Crystal  Space group  Method  Result
AuBa2Pt4Sn3  P-4m2  DFT (r2SCAN)  average volume per atom 24.0 Å^3/atom
AgBa3Ga  C2/m  DFT (r2SCAN)  EFG tensor eigenvalue V_zz for Ag -4.86 ×10²¹ V/m²; asymmetry parameter η of the Ag EFG tensor 0.36; EFG tensor eigenvalue V_zz for Ga 3.87 ×10²¹ V/m²; asymmetry parameter η of the Ga EFG tensor 0.75; modulus of the gallium nuclear quadrupole coupling e²Qq/h 16.0 MHz; highest Ga NQR frequency 8.73 MHz
DyEu2NbO6  I4/m  DFT (r2SCAN)  CBM effective mass 1.30 m0
C14H11ClN2OS  P-1  r2SCAN with spin–orbit coupling  valence-band spin-splitting energy 0.00 meV; linear spin-splitting coefficient for holes 0.00 eV Å; conduction-electron spin splitting 0.00 meV; spin-splitting parameter α of the conduction band 0.00 eV Å